rhombohedral Zr2IrAuSn2 (R3m) / HSE06@PBE / calculated minimum direct energy gap 1.943 eV
gallium nitride (GaN), film, in (10-10) orientation,, about 8 Å thick, with indium in place of the outermost gallium / PBE0@PBE / calculated minimum direct energy gap 1.932 eV
trigonal Zn2SeTe (11-20) surface (P3m1), 4.1 Å thick film / HSE06@PBE / calculated minimum direct energy gap 3.613 eV; vs measured: bulk ZnSe0.5Te0.5 (alloy, F-43m): band gap 2.12 eV
BiSbSeTe2 (C2/m), sheet, 1 layer / HSE06@PBE / calculated minimum direct energy gap 1.472 eV